Computed values

We ran PBE on PdTe2 (palladium ditelluride) (P-3m1) and found that its density of states within about 0.2 eV of the Fermi level is 0.502 states/eV per atom.
We ran LDA on Fe2Ni (P-3m1) and found that its net magnetic moment is 1.88 μB/atom.
We ran revTPSS on ordered WGe0.5Si0.5O4 (Imm2) and found that its volume is 10.0 Å³/atom.
We ran HSE06@PBE on W2SSe3 (P2/m) (+1% biaxial strain in the (001) plane) and found that its calculated smallest direct gap is 1.668 eV.